When a Ga atom (neighbours O at 1.83, 1.83 and 1.88 Å; H at 1.59 Å; nearest metal Zn at 3.06 Å; 1.59 Å from the defect) at an O vacancy holding two H (charge 0; as two H on metals; the missing O was bonded to 2 Ga and 2 Zn; nearest metals Ga at 1.8 Å, Zn at 2.1 Å, Ga at 2.7 Å, Zn at 2.7 Å and Zn at 3.6 Å) in a-InGaZnO4 at a low density of 5.24 g/cm³ is calculated with LAK on r2SCAN geometries (remark: such values missed their lab check; a learned potential made the glass; includes a lasting rearrangement of the glass), the ⁷¹Ga C_Q is 17.2 MHz and the quadrupolar asymmetry parameter η_Q is 0.79.